DFT results

| formula | symmetry | case | theory | remark | result |
|---|---|---|---|---|---|
| InAl₅P₅Sb | Cm, No. 8 | Ge_P center (site 2 of 5), 1-in-15 replacement | r2SCAN meta-GGA | doubtful | net spin moment of the cell 0.221 μB; largest spin moment on one atom 0.034 μB |
| TiNb₂Mo₆ | P-1, No. 2 | (010) slab, film thickness 13.3 Å | DFT-LDA | - | calculated band gap 0.00 eV |
| HgZn3S3Se | R3m | (11-20) surface, 3.9 Å film | DFT (PBEsol) | - | electron affinity 3.74 eV |
| CoNiCu₃Al₅ | P4mm, No. 99 | (110) slab, film thickness 4.1 Å | r2SCAN meta-GGA | - | surface energy 1.49 J/m² |
| Al₃PAs₂ | Imm2, No. 44 | (010) slab, film thickness 17.9 Å | PBE0@PBE | - | calculated band gap 2.30 eV |
| FePt₈ | I4/mmm, No. 139 | (100) slab, film thickness 8.3 Å | HSE06 hybrid DFT | - | net moment 0.80 μB per atom |
| SrSeO₃ | Pnma, No. 62 | (100) slab, film thickness 12.5 Å | DFT (PBEsol) | - | calculated smallest direct gap 3.742 eV |
| HfTi3Cr2Si4 | Amm2 | - | HSE06 hybrid DFT | - | energy of formation -0.47 eV per atom |
| ordered Ba₀.₅Ca₀.₅AgAs | P-3m1, No. 164 | - | DFT (PBEsol) | - | bulk modulus 56 GPa |
| W₂Mo₂Ir₃Pt | Pmm2, No. 25 | V_Ir (q = 0) center (site 3 of 3), supercell size: 32 atoms | r2SCAN meta-GGA | - | density of states within about 0.4 eV of the Fermi level 0.577 states/eV per atom |
| MgLaPdSi₂ | I-4m2, No. 119 | Hᵢ (q = 0) center, supercell size: 25 atoms | r2SCAN meta-GGA | - | largest shift of a host atom 0.082 Å |
| W₂MoVTe₈ | Pmm2, No. 25 | Ga_W center (site 1 of 2), 1-in-4 replacement | r2SCAN+rVV10 | - | lattice constant a 3.568 Å; lattice constant b 14.32 Å; lattice constant c 6.224 Å; mean distance from the doped site to its 6 nearest neighbours 2.738 Å; change in volume per atom 2.854 % |
| ScRhPt₂ | P4/mmm, No. 123 | V_Sc (q = 0) center, supercell size: 32 atoms | HSE06 hybrid DFT | - | density of states within about 0.4 eV of the Fermi level 0.638 states/eV per atom |
| FeB-type TiSi | Pnma | Mg substituting for Si, 25% Mg | BEEF-vdW | - | density of states within about 0.4 eV of the Fermi level 0.706 states/eV per atom |
| RhPtCu₂ | P4/mmm, No. 123 | V_Pt (q = 0) center, supercell size: 32 atoms | r2SCAN+SOC | - | density of states within about 0.4 eV of the Fermi level 1.237 states/eV per atom |
| CuAl₂PSe₂ | F222, No. 22 | - | PET-OMat-S (machine-learned potential) | - | shear modulus (Hill average) 33.39 GPa; Young's modulus (Hill average) 86.35 GPa; Poisson's ratio (Hill average) 0.293; longitudinal speed of sound in a polycrystal 5.400 km/s; transverse speed of sound in a polycrystal 2.921 km/s; elastic Debye temperature 348.1 K |